First-principles data

At the r2SCAN+rVV10 level, a top Al atom (originally bonded to 5 F) carrying 3 acnac (the surface has 3 F fewer; acnac = 4-iminopent-2-en-2-olate) on fivefold-coordinated site on the α-AlF3 (01-12) surface (surface unit cell of 1.92 nm²) (remark: a state may be metastable) shows a Bader charge of the Al atom of 2.57 e, a total Bader charge of the ligands of -2.41 e, an outward displacement of the Al atom of 3.31 Å and a number of the Al atom's remaining bonds to the surface of 0.